Simulation summary

At the PBE+rVV10L level, a carbon substitutional on nitrogen (C_N) (site 3 of 4) in YSc2N3 (C2/m) (1 in 12) (remark: doubtful: it includes the strain energy of another functional's geometry) shows a ΔE_sub of 3.8 eV.

According to DFT-LDA, a carbon substitutional on nitrogen (C_N) (site 2 of 2) in BN (P-6m2) (1 in 18) (remark: doubtful: it includes the strain energy of another functional's geometry) has a ΔE_sub of 5.5 eV.